With DFT-r2SCAN, we obtain for SrMgAu [P4/nmm] a theoretical band gap with SOC of 0.00 eV.

With DFT-HSE06, we obtain for NaYCu2Sb2 [P-3m1] a theoretical band gap with SOC of 0.00 eV.

With DFT-HSE06, we obtain for Ba8Zr3Sb4O24 [I4/mmm] a theoretical band gap with SOC of 5.11 eV.

Calculations on Sr₃La₃YTe₈ [R3̄m] with DFT-HSE06 yield a theoretical band gap with SOC of 0.00 eV.